Simulation summary

crystal  case  method  remark  Rh 3d5/2 binding energy (referenced to the Fermi level, calibrated to one measured line) [eV]  Rh 3d5/2 chemical shift referenced to the substrate's own Rh 3d5/2 line [eV]
bare Rh(111) slab  surface Rh atom (bonded to 9 Rh, and to W of the adsorbate; 0.1 Å above the adsorbate-free surface's top heavy atom; one of 2 alike) beside the adsorbed product of the step WCl4* → WCl3* + Cl* (earlier: WCl5 dissociates at its bond to Cl), θ = 1.01 nm⁻²  RPBE ΔSCF on r2SCAN+rVV10 geometries  its lab check passed, but had no case like this; the product may have lower forms  307.21  -0.01